Compound, Case, Functional, Remark, Result
amorphous Si3N4 surface with 4.3 NH2 nm⁻² and 4.3 NH nm⁻², "bis(acetylacetonato)dioxomolybdenum adsorbed, 2.33 nm² supercell, gas pressure 10 Pa", transition-state theory on r²SCAN+rVV10, not checked against measurements; one patch of a glass that a learned potential made; the slab has a lower form, "log10 of the equilibrium fractional coverage by the intact molecule at 250 °C, ignoring reactions -4.8"
clean Ru(0001) surface, "tetrakis(dimethylamido)hafnium adsorbed on a full inhibitor layer of benzaldehyde (bound by benzaldehyde → C7H5O* + ½ H2; 2.5 per nm²), less one molecule per cell,, 1.57 nm² supercell, gas pressure 10 Pa", transition-state theory on rev-vdW-DF2//r²SCAN+rVV10, "not checked against measurements; the inhibitors move aside, over an unknown barrier; with estimated vibrations", "log10 of the equilibrium fractional coverage by the intact molecule at 250 °C, ignoring reactions -12.0"
a-SiO2 with a surface OH coverage of 4.1 per nm², "methoxo(methyl)bis(methylcyclopentadienyl)hafnium adsorbed on a full inhibitor layer of bis(dimethylamino)dimethylsilane (bound by SiMe2(NMe2)2 + H* → SiC4H12N* + C2H7N; 2.1 per nm²), 1.45 nm² supercell, gas pressure 10 Pa", transition-state theory on optB88-vdW//r²SCAN+rVV10, not checked against measurements; one patch of a glass that a learned potential made; the slab has a lower form; with estimated vibrations, "log10 of the equilibrium fractional coverage by the intact molecule at 250 °C, ignoring reactions -3.4"
bare W(110), "MoCl5 adsorbed on a full inhibitor layer of isopropanol (bound by iPrOH → C3H7O* + ½ H2; 4.0 per nm²), 1.48 nm² cell, gas at 10 Pa", transition-state theory on r²SCAN+rVV10, "not checked against measurements; the inhibitors move aside, over an unknown barrier; with estimated vibrations", "log10 of the equilibrium fractional coverage by the intact molecule at 400 °C, ignoring reactions 0.0"